Calculated properties

t-phase HfO₂ (P42/nmc) with 6.25% Sc (cation-site basis) and 1.56% compensating O vacancies (O-site basis), polar-phase (001) in-plane lattice, ε∥ = -2%, this phase in its lowest-energy epitaxial orientation, single quasirandom Hf₃₀Sc₂O₆₃ supercell by r2SCAN+rVV10 => unit-cell volume per cation site 32.01 Å³, average in-plane stress (positive = tensile, negative = compressive) -8.4 GPa